First-principles data

ZrS2 (zirconium disulfide), selenium atom occupying a sulfur lattice site in a sheet, 2.08% Se / optB86b-vdW / ionization energy 6.55 eV
MgCd2S2Se(100) slab in Imm2, no. 44, 4.1 Å film / LDA / ionization energy 6.26 eV
InGaZnO4 (IGZO) in R3m, no. 160, (11-20)-oriented surface, 8.3 Å film / r²SCAN / ionization energy 6.24 eV
NaLi2LaP2 in P-3m1, (11-20) surface, 4.3 Å film / optB88-vdW / ionization energy 3.64 eV
MnCoO4 in C2/m, no. 12, two-dimensional crystal, 3 layers / HISS (remark: doubtful: this k-mesh is coarse for a metal) / ionization energy 10.09 eV
Pb2STe in R3m, (11-20) surface, 8.5 Å film / LDA / ionization energy 4.91 eV
ScOI (scandium oxyiodide), two-dimensional crystal / GGA-PBEsol / ionization energy 5.70 eV
TlCdSbCl6(11-20) slab in P312, no. 149, 6.8 Å film / r²SCAN / ionization energy 7.36 eV
ordered In0.5Ga0.5As0.5Sb0.5(110) slab in P2221, no. 17, 13.0 Å film / PBEsol+D3(BJ) / ionization energy 4.59 eV
ScTlGeCl6, slab cut parallel to the (11-20) plane, about 10 Å thick (on the ordered crystal's own axes) / N12-SX / ionization energy 7.10 eV
K2SrZn2S4(010) slab in C2/m, no. 12, 6.0 Å film / r2SCAN+D3(BJ)-ATM / ionization energy 2.87 eV
zircon-type scandium vanadate(110) slab in I41/amd, no. 141, 7.2 Å film / r²SCAN / ionization energy 8.00 eV
MgZn2S2Te(100) slab in Imm2, no. 44, 4.0 Å film / TASK / ionization energy 5.56 eV
YAlO3 in Pmc21, (010) surface, 11.3 Å film / r²SCAN / ionization energy 6.34 eV
AsP in P21/m, sheet, 2 layers / rVV10 / ionization energy 5.36 eV
AgCd2GaO4(100) slab in I-42m, no. 121, 10.2 Å film / HSE06 / ionization energy 7.49 eV